Simulation summary

Np2CdCs2Se6 (C2/m, No. 12) by r2SCAN+rVV10 shifted to the HSE06 gap => index of refraction at 589 nm for light polarized perpendicular to the ab-plane 2.27, index of refraction along b at a wavelength of 589 nm 2.58, refractive index along the a axis at 589 nm 2.67
Na4PbS4 (P-421c) by r2SCAN shifted to the HSE06 gap => ordinary-ray index of refraction at a wavelength of 589 nm 2.36, refractive index along the c axis at 589 nm 2.42